{"compound": "ordered SrMg₁.₂Hg₀.₈P₂", "space_group": "No. 12", "method": "r2SCAN", "electronic permittivity by r2SCAN": 9.09}
{"compound": "CdTaS₂", "space_group": "No. 194", "system": "wavelength: 633, thickness: 200", "method": "PBEsol, for the best-conducting or the mean polarisation", "energy of the lowest plasmon for the best-conducting or the mean polarisation [eV]": 1.54}
{"compound": "Rb₂Te₅", "space_group": "No. 12", "method": "r2SCAN+rVV10", "formation energy [eV per atom]": -0.64}
{"compound": "Sc₂PtAu", "space_group": "No. 123", "method": "r2SCAN, for the best-conducting or the mean polarisation", "remark": "above a zero of ε1 at 2.42 eV that is too damped to count", "energy of the lowest plasmon for the best-conducting or the mean polarisation [eV]": 11.93}
{"compound": "Rb₄Nb₃SbO₁₂", "space_group": "No. 166", "method": "r2SCAN", "remark": "without LO-TO splitting", "highest zone-center phonon frequency [cm⁻¹]": 825}
{"compound": "CuNiCr₂O₆", "space_group": "No. 146", "method": "r2SCAN+U", "formation energy [eV per atom]": -1.63}
{"compound": "Mn₄AlB₄", "space_group": "No. 71", "method": "r2SCAN", "largest atomic moment [μB]": 2.40, "magnetisation [T]": 0.00, "size of the spin polarisation at Fermi level [%]": 0.0, "lead of parallel spins over the best other order [meV per magnetic atom]": -12.3}
{"compound": "Na₂Ga₃N₃", "space_group": "No. 156", "method": "r2SCAN", "density [g/cm³]": 4.03, "cohesive energy [eV/atom]": 3.53, "states at Fermi level [per eV per atom]": 0.213}